Computed values

(101)-oriented α-cristobalite SiO2 with a single-silanol surface concentration of 4.9 × 10¹⁴ cm⁻², Sb atom (in C4H12N2Sb; bonded to 2 N, and to O of the surface) of the adsorbed product of the step O-H* + Sb(NMe2)3 → O-Sb(NMe2)2* + HNMe2, coverage 0.61 per nm²
functional: r2SCAN+rVV10
remark: the product may have lower forms
shortest Sb–N bond length: 2.00 angstrom
largest bond length d(Sb–N): 2.08 angstrom
adsorbate–surface Sb–O bond length: 1.97 angstrom
vertical offset Δz from the highest non-H atom of the pre-adsorption surface: 1.2 angstrom